Simulation summary

r2SCAN+rVV10 predicts that orthorhombic MoK₂OS₃ (space group Pnma, no. 62) has an electron band mass of 1.30 m_0.
r²SCAN predicts that tetragonal In₂CuLiS₄ (space group I-4, no. 82) has an electron band mass of 0.22 m_0.
r²SCAN predicts that Sm3CuSnS7 (space group P63) has an electron band mass of 0.93 m_0.
r2SCAN+rVV10 predicts that triclinic ordered K₀.₅Li₀.₅SnCl₃ (space group P1, no. 1) has an electron band mass of 0.89 m_0.
r2SCAN+rVV10 gives monoclinic GaH₂P₃O₁₀·2H₂O (space group P2/c, no. 13) an electron band mass of 0.51 m_0.
r2SCAN+rVV10 predicts that Tl6HgBr8 (space group R-3) has an electron band mass of 0.82 m_0.
r²SCAN predicts that monoclinic NpPb₂Li₃S₆ (space group C2/m, no. 12) has an electron band mass of 18.00 m_0.
r²SCAN predicts that orthorhombic SrLiN (space group Pnma, no. 62) has an electron band mass of 0.28 m_0.
r²SCAN gives K3MnCrO8 (space group R3m) an electron band mass of 35.00 m_0.
r²SCAN predicts that orthorhombic copper zinc silicon sulfide (space group Pmn2₁, no. 31) has an electron band mass of 0.28 m_0.
r²SCAN gives monoclinic SrCu₂Te₂O₆Cl₂ (space group P2₁, no. 4) an electron band mass of 4.70 m_0.
r2SCAN+rVV10 predicts that C8H8N2O4S2 (space group P-1) has an electron band mass of 9.90 m_0.